Computed values

| formula | space group | system | theory | remark | result | measured |
|---|---|---|---|---|---|---|
| MgY2Ag | P4mm | - | rSCAN | - | near-Fermi-level density of states (DOS, window half-width ≈ 0.2 eV) 1.234 states/eV per atom; ⟨v_F⟩ 2.551 10⁵ m/s | - |
| ordered CsCaAs0.5Sb0.5 | P4mm, no. 99 | on the lattice of Cs2Sr2AsSb | HSE | - | calculated direct band gap 1.996 eV | - |
| Ba3CaIr2O8 | P-3m1 | - | LDA | - | near-Fermi-level density of states (DOS, window half-width ≈ 0.4 eV) 0.432 states/eV per atom; maximum site-projected spin moment 0.000 μ_B | - |
| FePd3 | I4/mmm | - | LDA | - | lowest optical phonon frequency at Γ (imaginary shown as negative) 151.1 cm^-1 | - |
| C6H6N2O4S | Cc, no. 9 | +1.5% shear strain between [001] and [010] | r²SCAN+D3(BJ) | doubtful | hole effective mass m_h* harmonically averaged over directions 2.852 m_0 | - |
| Tl5HF4 | C2/m | on the lattice of Cs5HF4 | r²SCAN | - | calculated direct band gap 2.290 eV | - |
| Cs2CuIrCl6 | Fm-3m | - | GGA-PBEsol | doubtful: the gap is so narrow that the bands may be inverted | hole effective mass m_h* harmonically averaged over directions 2.108 m_0 | - |
| Fe2TeSe6 | P42/mnm | - | r²SCAN | - | volume 23.3 A^3/atom | - |
| lead magnesium selenide PbMgSe2 | Pmc2_1, no. 26 | - | r²SCAN | - | heat of formation -0.97 eV atom⁻¹ | - |
| α-tin monoxide | P4/nmm, no. 129 | -1.2% uniaxial strain along [110] | MVS | - | near-Fermi-level density of states (DOS, window half-width ≈ 0.2 eV) 0.049 states/eV per atom | - |
| barium titanium hafnium oxide BaTi2HfO6 | P4/mmm, no. 123 | - | GGA-PBEsol | - | near-Fermi-level density of states (DOS, window half-width ≈ 0.2 eV) 0.458 states/eV per atom | - |
| Pd4Cu3Sn2 | C2/m | +1% biaxial strain in the (100) plane | BLYP | - | near-Fermi-level density of states (DOS, window half-width ≈ 0.2 eV) 0.286 states/eV per atom | - |
| Li-Mg-Pt-Zn compound Li3MgPt4Zn4 | Cm, no. 8 | - | GGA-PBEsol | - | heat of formation -0.54 eV atom⁻¹ | - |
| calcium manganese carbide CaMn2C2 | Fddd, no. 70 | no spin | RPA@PBEsol | doubtful: it includes the strain energy of another functional's geometry | energy referenced to the solution from a ferromagnetic initial guess 37.97 meV per Mn atom | - |
| C12H8N2O4 | P-1, no. 2 | - | HSE06+D3 | - | calculated band-gap energy 3.42 eV | - |
| β-gallium(III) selenide | Cc, no. 9 | +3.6% shear strain between [100] and [010] | sX-LDA | - | calculated direct band gap 1.752 eV | unstrained Ga2Se3 (β, Cc): band gap 1.98 eV (300 K, electrical) |
| cerium iridium germanide CeIrGe3 | I4mm, no. 107 | - | HISS | - | calculated band-gap energy 0.00 eV | band gap 0 eV (BaNiSn3 type, a metal, no gap) |
| Hg6S4SeTe | P3m1, no. 156 | -3% uniaxial strain along [11-20] | r²SCAN+rVV10 | - | calculated band-gap energy 0.00 eV | - |
| scandium thallium telluride ScTlTe3 | Cmc2_1, no. 36 | - | LDA | - | calculated band-gap energy 0.00 eV | - |
| Fe-Co-Pt-Ni compound Fe4Co4PtNi | Amm2, no. 38 | - | SevenNet-l3i5 (machine-learned potential) | - | bulk modulus B_0 226 GPa | - |
| TaSn4S6Se4 | P3m1 | - | vdW-DF-cx | - | near-Fermi-level density of states (DOS, window half-width ≈ 0.4 eV) 0.183 states/eV per atom | - |
| SrN6 | P21/m | +1.5% uniaxial strain along [100] | PET-OMAD-S (machine-learned potential) | - | volume 14.1 A^3/atom | - |
| Lu2C | P-3m1 | on the lattice of Sc2C | GGA-PBEsol | - | near-Fermi-level density of states (DOS, window half-width ≈ 0.2 eV) 0.758 states/eV per atom; ⟨v_F⟩ 2.351 10⁵ m/s; C11 208.4 GPa; C12 90.00 GPa; C13 38.25 GPa; C33 199.5 GPa | - |
| Rb2K2MgP2 | R-3m | - | r²SCAN | - | m_e* 0.25 m_0 | - |